DFT results

At the r2SCAN level, Sr2Au4Zn3Ge (P-4m2) shows a real part of the dielectric constant at a wavelength of 633 nm of -17 and an imaginary part of the dielectric function at 633 nm of 20.

At the r2SCAN level, Hf2Zn (I4/mmm) shows a DOS at the Fermi level (SOC included) of 0.68 per eV per atom and an atomization energy per atom with SOC of 4.71 eV atom⁻¹.